First-principles data

compound; system; theory; remark; result
(0001) surface of β-Si3N4 with 6.0 OH and 6.0 NH groups per square nanometre; reaction O-H* + MoCp2H2 → O-MoH2(C5H5)* + CpH (MoCp2H2 = bis(cyclopentadienyl)dihydridomolybdenum), 1.50 nm² cell; optB88-vdW//r2SCAN+rVV10; "not checked against measurements; the slab has a lower form"; "ΔE, separated reactants → adsorbed products -0.22 eV; energy of the separated products relative to the separated reactants 0.85 eV; energy cost of desorbing the volatile by-product 1.07 eV"
W3 cluster adsorbed on the bare theta-TaN(0001) surface with Ta termination; lowest flat-lying form; DFT (PBEsol); -; "closest W···W contact within the cluster 2.38 Å; shortest bond length to surface Ta 2.44 Å; Bader net charge on the supported cluster (positive = electron-deficient) -1.03 e; ms of the cluster (Hirshfeld, net) 0.0 Bohr magnetons; metal–support adhesion energy of the whole cluster, with the free cluster held in its adsorbed shape (positive if bound) 14.39 eV"
bare Mo(110); "MoOF4 adsorbed on a full inhibitor layer of (dimethylamino)trimethylsilane (bound by SiMe3(NMe2) → SiC5H14N* + ½ H2; 2.0 per nm²), 1.54 nm² cell, gas at 10 Pa"; transition-state theory on optB88-vdW//r2SCAN+rVV10; "not checked against measurements; the inhibitors move aside, over an unknown barrier; with estimated vibrations"; log10 of the equilibrium fractional coverage by the intact molecule at 400 °C, ignoring reactions 0.0
the gas-phase dissociation MoO2Cl(NEtMe) → MoO2Cl + NEtMe; -; PBE0-D3(BJ)//ωB97X-D3(BJ); not checked against measurements; bond dissociation energy at 0 K 3.60 eV
dissociation of IrOBr2⁻ into IrBr2 and O⁻ in the gas phase; -; ωB97M-V//ωB97X-D3(BJ); "not checked against measurements; unsure, as CCSD(T) disagrees"; energy of dissociation at 0 K 5.52 eV
the aqueous conversion of [Sn(C2H4NO2)(H2O)2]⁺ (seesaw, singlet, ligand bound by 1 amine N and 1 carboxyl O) to [Sn(C2H5NO2)(OH)(H2O)2]⁺ (seesaw, singlet, ligand bound by 1 carboxyl O, protonated at amine N); "balanced by liquid water; ligand, in any protonation state: glycinate"; ωB97M-V/SMD//B3LYP-D4 with 12 explicit outer waters and a learned potential's vibrations; "not checked against measurements; unsure by about 10 kJ/mol"; standard free energy change ΔG° at 25 °C 18.0 kJ/mol
V_O in amorphous In-Ga-Zn-O (In:Ga:Zn = 4:1:1 at. ratio); 174-atom sample no. 5, Fermi level at the conduction band minimum, against ½O2; r2SCAN meta-GGA; "a learned potential made the glass; not checked against measurements; a lower path may be missing"; formation plus migration energy for long-range diffusion, from the lowest-energy site, charge state +2 3.01 eV
Cu(CH3N(CH3)CH2C(CH3)O)* → Cu* + CH3N(CH3)CH2C(CH3)O* over the Al-terminated θ-CuAl2 (001) surface; -; optB88-vdW//rev-vdW-DF2; "the same calculation in rev-vdW-DF2 missed its lab check; the saddle has no imaginary mode on a rigid slab"; forward activation barrier from the adsorbed reactant 0.32 eV
SiCl(CH3)2* → Si(CH3)2* + Cl* on Cu(111); -; harmonic transition-state theory on optB88-vdW//rev-vdW-DF2; the same calculation in rev-vdW-DF2 missed its lab check on barriers; "log₁₀ of the forward rate constant kf (s⁻¹) at 200 °C 10.2; log₁₀ of the forward rate constant kf (s⁻¹) at 300 °C 10.8; log₁₀ of the forward rate constant kf (s⁻¹) at 400 °C 11.2; log10 kb (s⁻¹ per site, unit coverages) at 300 °C 11.8"
amorphous oxide of Ga and Zn in the atomic ratio 2:1; "Ga atom (bonded to 5 O; 3.36 Å from the defect) at interstitial H (charge +1; as a hydroxyl; nearest metals Ga at 2.4 Å, Zn at 2.5 Å, Zn at 2.5 Å, Ga at 2.7 Å and Ga at 2.8 Å)"; HSE06 on r2SCAN geometries; "such values missed their lab check; a learned potential made the glass"; NQCC C_Q for Ga-71 -7.4 MHz
an isolated pair of neutral He and Ti atoms; lowest electronic state found, spin-unrestricted; scalar-relativistic ωB97M-V; unlike r2SCAN's; "net number of unpaired electrons at 1.4 Å 2; net number of unpaired electrons at 1.5 Å 2; net number of unpaired electrons at 1.6 Å 2; net number of unpaired electrons at 1.8 Å 2; net number of unpaired electrons at 2 Å 2; net number of unpaired electrons at 2.2 Å 2"
gas-phase reaction Pd(OH)2⁻ → Pd(OH) + OH⁻; -; ωB97M-V//ωB97X-D3(BJ); not checked against measurements; energy of dissociation at 0 K 3.08 eV